Computed values

According to DFT-PBEsol, Au2MgP (Cmcm) has a volume of 17.9 Å³/atom.